Ti2TaBi (P4/mmm) / r2SCAN meta-GGA / spectral position of the reflectivity minimum: 600 nm / R at the reflectance dip: 51 %
Ba₂Au₃InGe₄ (P-4m2) / r2SCAN meta-GGA / spectral position of the reflectivity minimum: 750 nm / R at the reflectance dip: 47 %
NbRhAuZn (P4mm) / r2SCAN meta-GGA / spectral position of the reflectivity minimum: 400 nm / R at the reflectance dip: 46 %
Mn₃Ru₄Al (Pmmm) / r2SCAN meta-GGA / spectral position of the reflectivity minimum: 520 nm / R at the reflectance dip: 55 %
SrAuAl3 (I4mm) / r2SCAN meta-GGA / spectral position of the reflectivity minimum: 480 nm / R at the reflectance dip: 52 %
ZnAl₄ (I4/m) / r2SCAN meta-GGA / spectral position of the reflectivity minimum: 700 nm / R at the reflectance dip: 78 %
BaSrCu₂Sn₄ (Amm2) / r2SCAN meta-GGA / spectral position of the reflectivity minimum: 440 nm / R at the reflectance dip: 44 %
ordered SrMg₀.₅Zn₀.₅ (P4/mmm) / r2SCAN meta-GGA / spectral position of the reflectivity minimum: 400 nm / R at the reflectance dip: 47 %